Task: estimate the DFT (r2SCAN) result for Hf2Fe3Ge (space group P6_3/mmc).
Answer: nearest neighbours (Fe–Fe) 2.41 Å, nearest neighbours (Fe–Ge) 2.53 Å and nearest neighbours (Hf–Fe) 2.91 Å

Q: What does DFT (r2SCAN) give for Ag12GaSn3 (space group P4/mmm)?
A: The states at Fermi level with spin-orbit coupling is 0.29 per eV per atom.

Q: What does r²SCAN+U give for Tl2HgNpBr6 (space group R3)?
A: The other spins edge below the valence band top is 0.06 eV and the other spins edge above the conduction band bottom is 0.78 eV.

Q: What does DFT (r2SCAN) give for Mg3Au3Ga2 (space group C2/m)?
A: The unscreened plasma energy of free electrons is 7.30 eV, the least unscreened plasma energy over polarisations is 7.06 eV, the lowest plasmon is 10.58 eV, the plasmonic quality −ε1/ε2 at 633 nm is 1.4, the sunlight absorbed by an opaque piece is 17 % and the daylight through a 10 nm film is 19 %.